First-principles data

crystal	symmetry	system	functional	remark	result
C2MoV(10-10)	No. 164	7.4 Å thick	LDA	-	DOS near EF (about ±0.2 eV) 0.656 states/eV per atom
AlMg2Pd4Y(11-20)	No. 166	6.8 Å thick	HISS	-	DOS near EF (about ±0.2 eV) 0.346 states/eV per atom
GeIn5	-	(010)-oriented film, about 8 Å thick, with gallium in place of the outermost indium	r2SCAN	doubtful	DOS near EF (about ±0.2 eV) 0.399 states/eV per atom
Ta2W	-	(001)-oriented film, about 10 Å thick, with titanium in place of the outermost tantalum	LDA	-	DOS near EF (about ±0.2 eV) 0.814 states/eV per atom
BiSb3Te6	Imm2	-	HSE12s	-	DOS near EF (about ±0.2 eV) 0.586 states/eV per atom
Au2CaSrZn2(11-20)	No. 164	4.5 Å thick	PBEsol	-	DOS near EF (about ±0.2 eV) 0.667 states/eV per atom
NaCl-type yttrium monosulphide(001)	-	13.6 Å thick	r2SCAN	-	DOS near EF (about ±0.2 eV) 0.385 states/eV per atom
AgAu(100)	No. 51	11.9 Å thick	rev-vdW-DF2	-	DOS near EF (about ±0.2 eV) 0.301 states/eV per atom
face-centered cubic platinum(311)	-	5.9 Å thick	PBEsol	-	DOS near EF (about ±0.2 eV) 1.190 states/eV per atom
AlCa3Mg2(110)	No. 123	10.8 Å thick	r2SCAN+rVV10	-	DOS near EF (about ±0.2 eV) 0.756 states/eV per atom
Ge3Se4(110)	No. 12	14.3 Å thick	PBEsol+D3	-	DOS near EF (about ±0.2 eV) 0.257 states/eV per atom
La2Ni2Sn	P4/mbm	(100) surface, 7.5 Å film	HSE12	doubtful	DOS near EF (about ±0.2 eV) 0.497 states/eV per atom
RuSc2Zn2(101)	No. 139	12.6 Å thick	SG4	doubtful	DOS near EF (about ±0.2 eV) 0.453 states/eV per atom
ScZrZn2	Fm-3m	-	LDA	-	DOS near EF (about ±0.2 eV) 0.948 states/eV per atom; mean Fermi speed 2.463 10⁵ m/s; isotropic shear modulus μ (Hill approximation) 45.06 GPa; Young's modulus (Voigt–Reuss–Hill average) 118.5 GPa; second-order elastic constant C11 133.9 GPa; second-order elastic constant C12 93.11 GPa
GeLaTa	-	(100)-oriented film, about 8 Å thick, orientation given in the ordered crystal's axes, with yttrium in place of the outermost lanthanum	r2SCAN	-	DOS near EF (about ±0.2 eV) 0.750 states/eV per atom
AsCu4(110)	No. 87	4.1 Å thick	PBEsol	-	DOS near EF (about ±0.2 eV) 0.559 states/eV per atom
TiTaSn	I4/mmm	(001) surface, 21.9 Å film	HSE06	-	DOS near EF (about ±0.2 eV) 0.374 states/eV per atom
PdV5(100)	No. 12	13.3 Å thick	r2SCAN	-	DOS near EF (about ±0.2 eV) 0.928 states/eV per atom
Al3Ir2PdZr3(10-10)	No. 189	12.3 Å thick	HSE06	-	DOS near EF (about ±0.2 eV) 0.511 states/eV per atom
Pt4Rh(110)	No. 87	4.4 Å thick	r2SCAN	-	DOS near EF (about ±0.2 eV) 2.009 states/eV per atom
Ag8Pd3(001)	No. 12	9.8 Å thick	PBEsol	-	DOS near EF (about ±0.2 eV) 0.301 states/eV per atom
IrLaPRhSn	No. 129	-	vdW-DF2	-	DOS near EF (about ±0.2 eV) 0.411 states/eV per atom
AlV3W2(101)	No. 123	11.7 Å thick	PBEsol	-	DOS near EF (about ±0.2 eV) 0.913 states/eV per atom
La2PdIn2	C2/m	-	PBEsol	-	DOS near EF (about ±0.2 eV) 0.799 states/eV per atom